DFT results

HSE06 hybrid DFT gives V5Al intermetallic (space group Cmmm, No. 65) an atomic volume of 13.4 Å³ per atom.

TM gives K3P (space group P63/mmc) an atomic volume of 34.2 Å³ per atom.